Simulation summary

Task: estimate the scalar-relativistic CCSD(T) result for an isolated pair of neutral Na and Re atoms (lowest electronic state found, relative to the separate atoms) (remark: not checked against measurements; lacks spin-orbit coupling, which matters here; less sure, as one determinant describes the pair poorly).
Answer: interaction energy (2.2 Å apart) 1.290 eV and interaction energy (2.4 Å apart) 0.670 eV

Q: What does ωB97M-V//ωB97X-D3(BJ) give for the gas-phase electron-impact dissociative ionization e + SnHCl3 → SnHCl2⁺ + Cl + 2e (remark: not checked against measurements)?
A: The thermochemical threshold energy at 0 K is 11.95 eV.